Calculations on an O atom (bonded to 3 Ga; 3.21 Å from the defect) at an O vacancy (charge +2; the missing O was bonded to 1 In and 2 Ga; nearest metals Ga at 2.4 Å, In at 2.5 Å, Ga at 2.5 Å, In at 3.1 Å and Ga at 3.6 Å) in amorphous indium-gallium oxide (1:2 In:Ga) with LAK on r2SCAN geometries (remark: such values missed their lab check; a learned potential made the glass; includes a lasting rearrangement of the glass) yield a C_Q(¹⁷O) of 4.83 MHz.

Calculations on an O atom (bonded to 4 In; 3.23 Å from the defect) at interstitial H (charge -1; as a hydroxyl; nearest metals Zn at 2.4 Å, In at 2.6 Å, In at 2.7 Å, Zn at 2.8 Å and In at 2.9 Å) in amorphous indium-zinc oxide (2:1 In:Zn) with DFT-r2SCAN (remark: such values missed their lab check; a learned potential made the glass; it may ionize in a larger cell; metals trap two of the electrons, and in HSE06 such forms are almost never as stable as charge +1; includes a lasting rearrangement of the glass) yield a C_Q(¹⁷O) of -2.64 MHz and a quadrupole asymmetry parameter η of 0.87.

With LAK on r2SCAN geometries, we obtain for an O atom (bonded to 2 Ga and 1 Zn; 3.03 Å from the defect) at interstitial H (charge -1; as H on metal; nearest metals Zn at 1.7 Å, Zn at 2.0 Å, In at 2.4 Å, In at 2.8 Å and Ga at 3.6 Å) in amorphous multicomponent oxide with In, Ga and Zn cations in a mole ratio of 2:3:1 (remark: such values missed their lab check; a learned potential made the glass; usually not the lowest form at this charge; includes a lasting rearrangement of the glass) a C_Q(¹⁷O) of 4.13 MHz.

Calculations on an O atom (neighbours Zn at 2.01 Å (which has 4 O), Zn at 2.04 Å (3 O), Zn at 2.05 Å (4 O), Zn at 2.10 Å (4 O), Zn at 2.44 Å (5 O); 3.21 Å from the defect) at an O vacancy with one H 2.2 Å away (charge -1; as H on metal; the missing O was bonded to 1 In and 3 Zn; the metals nearest to the vacant site are Zn at 1.6 Å, In at 1.9 Å, Zn at 2.1 Å, Zn at 2.2 Å and Zn at 3.2 Å) in amorphous In-Zn oxide (In:Zn = 1:3) with LAK on r2SCAN geometries (remark: such values missed their lab check; a learned potential made the glass; the structure isn't a minimum in HSE06; it may ionize in a larger cell; metals trap two of the electrons, and in HSE06 such forms are almost never as stable as charge +1) yield a C_Q(¹⁷O) of -3.85 MHz and a quadrupole asymmetry parameter η of 0.76.

With DFT-r2SCAN, we obtain for an O atom (bonded to 3 Ga; 3.24 Å from the defect) at an O vacancy holding two H (charge +2; as one H on metal and a hydroxyl; the missing O was bonded to 3 Ga; nearest metals Ga at 1.7 Å, Ga at 2.1 Å, Ga at 2.9 Å, Ga at 3.3 Å and Ga at 3.4 Å) in Ga₂O₃ in the amorphous phase (remark: such values missed their lab check; a learned potential made the glass) a C_Q(¹⁷O) of 5.57 MHz and a quadrupole asymmetry parameter η of 0.18.

Calculations on an O atom (bonded to 2 Ga and 1 Zn at 1.79 to 1.96 Å) in amorphous multicomponent oxide with In, Ga and Zn cations in a mole ratio of 1:4:1 (sample 7, generated by quenching, no defect introduced) with DFT-r2SCAN (remark: such values missed their lab check; a learned potential made the glass) yield a C_Q(¹⁷O) of 5.14 MHz and a quadrupole asymmetry parameter η of 0.38.

With HSE06 on r2SCAN geometries, we obtain for an O atom (bonded to 4 In at 2.07 to 2.41 Å) in amorphous multicomponent oxide with In, Ga and Zn cations in a mole ratio of 4:1:1 (sample 7, generated by quenching, no defect introduced) (remark: such values missed their lab check; a learned potential made the glass) a C_Q(¹⁷O) of 2.74 MHz.

Calculations on an O atom (bonded to 2 In and 1 Ga at 1.81 to 2.17 Å) in amorphous In-Ga-Zn oxide (In:Ga:Zn = 2:1:1) (defect-free, quenched sample 8) with DFT-r2SCAN (remark: such values missed their lab check; a learned potential made the glass) yield a C_Q(¹⁷O) of 4.64 MHz and a quadrupole asymmetry parameter η of 0.39.

Calculations on an O atom (bonded to 3 In and 1 Zn; 3.13 Å from the defect) at an O vacancy with one H 4.1 Å away (charge -1; as H on metal; the missing O was bonded to 2 In and 2 Zn; the metals nearest to the vacant site are Zn at 1.6 Å, In at 1.8 Å, In at 2.5 Å, In at 3.1 Å and Zn at 3.3 Å) in amorphous In-Zn oxide (In:Zn = 1:1) with HSE06 on r2SCAN geometries (remark: such values missed their lab check; a learned potential made the glass; metals trap two of the electrons, and in HSE06 such forms are almost never as stable as charge +1) yield a C_Q(¹⁷O) of -4.05 MHz.

With DFT-r2SCAN, we obtain for an O atom (bonded to 2 Ga and 1 Zn; 3.93 Å from the defect) at interstitial H (charge +1; as a hydroxyl; nearest metals Ga at 2.4 Å, Zn at 2.5 Å, Ga at 2.6 Å, Zn at 3.1 Å and Zn at 3.1 Å) in amorphous gallium-zinc oxide (1:1 Ga:Zn) (remark: such values missed their lab check; a learned potential made the glass; includes a lasting rearrangement of the glass) a C_Q(¹⁷O) of 5.27 MHz and a quadrupole asymmetry parameter η of 0.56.

Calculations on an O atom (bonded to 2 Ga and 1 Zn; 3.07 Å from the defect) at an O vacancy (charge 0; the missing O was bonded to 1 In, 1 Ga and 1 Zn; nearest metals Zn at 1.5 Å, In at 1.6 Å, Ga at 2.6 Å, Ga at 3.3 Å and In at 3.7 Å) in InGaZnO₄ (amorphous, quench rate = 3 K/ps) with LAK on r2SCAN geometries (remark: such values missed their lab check; a learned potential made the glass) yield a C_Q(¹⁷O) of -4.76 MHz.

Calculations on an O atom (bonded to 2 In and 2 Zn; 2.52 Å from the defect) at an O vacancy holding one H (charge +1; as H on metal; the missing O was bonded to 1 In and 3 Zn; nearest metals Zn at 1.9 Å, Zn at 2.0 Å, In at 2.3 Å, Zn at 2.6 Å and Zn at 3.4 Å) in amorphous In-Zn oxide (In:Zn = 1:2) with DFT-r2SCAN (remark: such values missed their lab check; a learned potential made the glass) yield a C_Q(¹⁷O) of 2.02 MHz and a quadrupole asymmetry parameter η of 0.71.

Calculations on an O atom (of a hydroxyl; neighbours Zn at 2.02 Å (which has 4 O), In at 2.12 Å (5 O), In at 2.37 Å (6 O); H at 0.972 Å; 0.97 Å from the defect) at two interstitial H from a split H2 (charge 0; as one H on metal and a hydroxyl; the metals nearest to either H are Zn at 1.7 Å, Zn at 1.8 Å, In at 2.7 Å, Zn at 2.7 Å and Zn at 2.7 Å) in amorphous multicomponent oxide with In, Ga and Zn cations in a mole ratio of 5:1:6 with DFT-r2SCAN (remark: such values missed their lab check; a learned potential made the glass) yield a C_Q(¹⁷O) of -6.08 MHz and a quadrupole asymmetry parameter η of 0.24.

With HSE06 on r2SCAN geometries, we obtain for an O atom (bonded to 4 In at 2.04 to 2.38 Å) in In₂O₃ in the amorphous phase (sample 5, generated by quenching, no defect introduced) (remark: such values missed their lab check; a learned potential made the glass) a C_Q(¹⁷O) of 3.70 MHz.

With DFT-r2SCAN, we obtain for an O atom (bonded to 2 In and 2 Ga at 1.89 to 2.47 Å) in amorphous In-Ga-Zn oxide (In:Ga:Zn = 3:2:1) (defect-free, quenched sample 8) (remark: such values missed their lab check; a learned potential made the glass) a C_Q(¹⁷O) of 3.97 MHz and a quadrupole asymmetry parameter η of 0.81.

Calculations on an O atom (bonded to 3 Ga; 3.28 Å from the defect) at interstitial H (charge -1; as a hydroxyl; nearest metals Ga at 2.4 Å, In at 2.5 Å, In at 2.6 Å, Ga at 3.1 Å and In at 3.2 Å) in amorphous In-Ga oxide (In:Ga = 1:1) with HSE06 on r2SCAN geometries (remark: such values missed their lab check; a learned potential made the glass; metals trap two of the electrons, and in HSE06 such forms are almost never as stable as charge +1; includes a lasting rearrangement of the glass) yield a C_Q(¹⁷O) of 5.19 MHz.

Calculations on an O atom (bonded to 2 In and 1 Ga at 1.91 to 2.20 Å) in amorphous indium-gallium oxide (2:1 In:Ga) (sample 3, generated by quenching, no defect introduced) with DFT-r2SCAN (remark: such values missed their lab check; a learned potential made the glass) yield a C_Q(¹⁷O) of 3.97 MHz and a quadrupole asymmetry parameter η of 0.67.

Calculations on an O atom (of a hydroxyl; neighbours Ga at 1.89 Å (which has 5 O), In at 2.27 Å (5 O); H at 0.973 Å; 0.97 Å from the defect) at interstitial H (charge -1; as a hydroxyl; nearest metals Ga at 2.4 Å, Ga at 2.5 Å, In at 2.6 Å, In at 2.7 Å and Zn at 3.2 Å) in amorphous In-Ga-Zn oxide (In:Ga:Zn = 3:1:2) with DFT-r2SCAN (remark: such values missed their lab check; a learned potential made the glass; it may ionize in a larger cell; metals trap two of the electrons, and in HSE06 such forms are almost never as stable as charge +1) yield a C_Q(¹⁷O) of 6.95 MHz and a quadrupole asymmetry parameter η of 0.73.

With HSE06 on r2SCAN geometries, we obtain for an O atom (bonded to 2 Ga and 1 Zn at 1.81 to 2.03 Å) in amorphous gallium-zinc oxide (2:1 Ga:Zn) (sample 4, generated by quenching, no defect introduced) (remark: such values missed their lab check; a learned potential made the glass) a C_Q(¹⁷O) of 5.05 MHz.

With LAK on r2SCAN geometries, we obtain for an O atom (bonded to 2 In and 1 Ga; 2.87 Å from the defect) at interstitial H (charge -1; as H on metal; nearest metals In at 1.8 Å, In at 2.8 Å, Zn at 2.9 Å, Ga at 3.2 Å and In at 3.2 Å) in amorphous multicomponent oxide with In, Ga and Zn cations in a mole ratio of 10:1:1 (remark: such values missed their lab check; a learned potential made the glass; usually not the lowest form at this charge; includes a lasting rearrangement of the glass) a C_Q(¹⁷O) of 5.32 MHz.

Calculations on an O atom (bonded to 1 In, 1 Ga and 1 Zn; 2.92 Å from the defect) at interstitial H (charge +1; as a hydroxyl; nearest metals Zn at 2.3 Å, Ga at 2.6 Å, Ga at 2.7 Å, In at 2.9 Å and Zn at 2.9 Å) in amorphous multicomponent oxide with In, Ga and Zn cations in a mole ratio of 1:1:4 with LAK on r2SCAN geometries (remark: such values missed their lab check; a learned potential made the glass) yield a C_Q(¹⁷O) of 4.20 MHz.

Calculations on an O atom (bonded to 2 Ga and 1 Zn; 2.94 Å from the defect) at an O vacancy with one H 2.3 Å away (charge -1; as H on metal; the missing O was bonded to 1 Ga and 3 Zn; the metals nearest to the vacant site are Ga at 1.5 Å, Zn at 1.7 Å, Zn at 1.7 Å, Zn at 2.6 Å and In at 3.4 Å) in amorphous multicomponent oxide with In, Ga and Zn cations in a mole ratio of 1:3:6 with DFT-r2SCAN (remark: such values missed their lab check; a learned potential made the glass; metals trap two of the electrons, and in HSE06 such forms are almost never as stable as charge +1) yield a C_Q(¹⁷O) of 4.52 MHz and a quadrupole asymmetry parameter η of 0.53.

With HSE06 on r2SCAN geometries, we obtain for an O atom (bonded to 2 In and 1 Ga at 1.85 to 2.16 Å) in amorphous In-Ga-Zn oxide (In:Ga:Zn = 2:1:2) (defect-free, quenched sample 6) (remark: such values missed their lab check; a learned potential made the glass) a C_Q(¹⁷O) of 4.84 MHz.

Calculations on an O atom (bonded to 4 In; 2.45 Å from the defect) at interstitial H (charge +1; as a hydroxyl; nearest metals Ga at 2.2 Å, In at 2.6 Å, In at 2.6 Å, In at 2.7 Å and In at 2.7 Å) in amorphous indium-gallium oxide (3:1 In:Ga) with LAK on r2SCAN geometries (remark: such values missed their lab check; a learned potential made the glass; the sign means little, as η is near 1) yield a C_Q(¹⁷O) of -2.07 MHz.